DFT results

RaMn2Am2O7 [I4/mmm, #139] by r2SCAN+U → Mn spin moment magnitude (with SOC) 3.47 μB, Am spin moment magnitude (with SOC) 5.18 μB
NiSc2SnO6 [R3, #146] by r2SCAN+U → Ni spin moment magnitude (with SOC) 1.71 μB